formula	space group	system	method	frequency ω at which the normalized cumulative κ_L of 100 nm grains reaches 50% [cm^-1]	frequency ω at which the normalized cumulative κ_L of 100 nm grains reaches 90% [cm^-1]
CuAsO₄	C2/m	absolute temperature 600 K	r2SCAN+rVV10	150	370